With hybrid DFT (HSE06), we obtain for tetragonal AgCuAl2Te4 (I-4, tetragonal) a calculated E_gap of 2.1 eV.

With hybrid DFT (HSE06), we obtain for MgZn4Se5 (P3m1) a calculated E_gap of 2.5 eV.

With r2SCAN+D4, we obtain for rhombohedral PrTh (R-3m, rhombohedral) (remark: 4f levels left out) a calculated E_gap of 0.0 eV.

With hybrid DFT (HSE06), we obtain for Ba3RuO7 (P4/mbm) a calculated E_gap of 0.4 eV.